Compound	Symmetry	Case	Functional	Remark	Result
TmNiSb	F-43m	-	r²SCAN	-	effective mass of the electron polaron 0.70 m_e
Sr2Ti2O5	Cmmm	-	HSE	-	max abs(m) in Ti atomic spheres 0.63 μB
BaBiF6	P4_2/mcm, #132	-	r²SCAN	-	electron mass m* in the basal (ab) plane 20 m_e
LiOsWO6	P4_2nm, #102	-	r²SCAN	-	electric field gradient V_zz at Os 6.11 ×10²¹ V/m²; electric field gradient asymmetry η at the osmium nucleus 0.22
Al2CS	P-4m2, #115	-	r²SCAN	-	largest electro-optic tensor element r_ij 0.42 pm/V; (n³r)_max 6.60 pm/V; max. EO figure of merit n³r/ε_r (ε_r parallel to the field) 0.68 pm/V
film of LaSe(100) (Fm-3m) on Bi2Se3O10(110) (C2/c)	-	-	r2SCAN+rVV10 with HSE06 band edges	this method failed a lab check: a barrier's change between two metals on one substrate	n-SBH 0.33 eV
VGaAl	I4/mmm, #139	-	r²SCAN	-	energy above the hull (EAH) 81 meV/atom
Y8Mg	Fmmm	-	r²SCAN	-	interstitial electron count per f.u. 0.78
Ba8RhCuAu2	P2/m, #10	-	r²SCAN	-	electric field gradient V_zz at Au 6.78 ×10²¹ V/m²; electric field gradient asymmetry η at the gold nucleus 0.40; unsigned quadrupole coupling constant (QCC) of Au 89.7 MHz; frequency of the uppermost Au NQR line 46.0 MHz
MgMoN2	P6_3/mmc, #194	rhenium incorporated on the molybdenum sublattice (Re_Mo)	r2SCAN with HSE06 band edges	-	donor level (+/0) below E_c 0.05 eV
β-GaSe	P63/mmc	-	HSE06 + spin-orbit coupling	-	intrinsic S at 900 K -133 μV K⁻¹
C22H8F8	P-1	S on F's site, site 2i at 0.49 0.99 0.35, in the growth that favours it most	r2SCAN+rVV10 with HSE06 band edges	further charges may be stable	midgap formation energy 0.70 eV
hafnium trisulphide	P2_1/m, #11	-	HSE06 + spin-orbit coupling	-	number density of carriers of each sign without doping at 900 K 1e+15 per cm³
Ti5AuZn4	Pmmm, #47	-	r²SCAN	-	ρλ figure of merit along the worst transport axis 22.1 ×10⁻¹⁶ Ω m²
ScFePt6	P4/mmm, #123	-	r2SCAN + spin-orbit coupling	-	Fe orbital magnetic moment (spin quantization axis along c) 0.070 μB; m_orb(Fe) for M ∥ a 0.057 μB
LiTl3Np2S6	C2/m, #12	-	r2SCAN+rVV10	-	magnetic moment 0.0 μ_B/atom
TiCrMn	Imma, #74	-	r2SCAN + spin-orbit coupling	-	MCA constant 0.22 MJ/m³; magneto-crystalline anisotropy energy E_MCA 0.027 meV per magnetic atom; magnetocrystalline anisotropy field μ₀H_A 2.2 T; dimensionless magnetic hardness (κ) 2.07; upper bound on (BH)_max 13 kJ/m³
CaRuZn	Imma, #74	-	r²SCAN	-	first (lowest) plasmon energy 13.39 eV
Cs3AuSn4	Pmmn	-	r²SCAN	-	electric field gradient V_zz at Au -41.0 ×10²¹ V/m²; electric field gradient asymmetry η at the gold nucleus 0.12; unsigned quadrupole coupling constant (QCC) of Au 542 MHz; frequency of the uppermost Au NQR line 272 MHz
potassium monouranate	I4/mmm, #139	chlorine incorporated on the oxygen sublattice (Cl_O), Wyckoff site 4e at 0, 0, 0.15, growth conditions giving the lowest defect formation energy	r2SCAN with HSE06 band edges	further charges may be stable	energy of formation for net charge +1 with the electron chemical potential at the VBM -0.98 eV; energy of formation for net charge 0 with the electron chemical potential at the VBM 1.42 eV
Sc2IrGa2	P4/mbm	-	r²SCAN	-	electric field gradient V_zz at Ir 38.7 ×10²¹ V/m²; electric field gradient asymmetry η at the iridium nucleus 0.00
AuAlTe2	P-1	-	r2SCAN+rVV10	-	electric field gradient V_zz at Au -2.06 ×10²¹ V/m²; electric field gradient asymmetry η at the gold nucleus 0.39; unsigned quadrupole coupling constant (QCC) of Au 27.2 MHz; frequency of the uppermost Au NQR line 13.9 MHz
monoclinic strontium metaniobate	-	oxygen self-interstitial (O_i)	r2SCAN with HSE06 band edges	-	unpaired electron number in the q = +4 state 0.00; unpaired electron number in the q = +1 state 1
HgIr2S4	Fd-3m, #227	-	r²SCAN	-	electric field gradient V_zz at Hg 0.00 ×10²¹ V/m²; electric field gradient V_zz at Ir -12.9 ×10²¹ V/m²; electric field gradient asymmetry η at the iridium nucleus 0.00; unsigned quadrupole coupling constant (QCC) of Ir 254 MHz; frequency of the uppermost Ir NQR line 127 MHz